Calculated properties

With r2SCAN+U, we obtain for KCoMnF7 (space group C2/c) a volume of 14.6 Å³ per atom.
Calculations on Al3BO6 (space group Pmn21) with hybrid DFT (HSE06) yield a net moment of 0.00 μB per atom.
Calculations on SrBi2Te2S2 (space group R-3m) with r2SCAN+rVV10 yield a net moment of 0.00 μB per atom.
With DFT (r2SCAN), we obtain for CdBeTe2 (space group I-42d) an energy of formation of -0.49 eV per atom.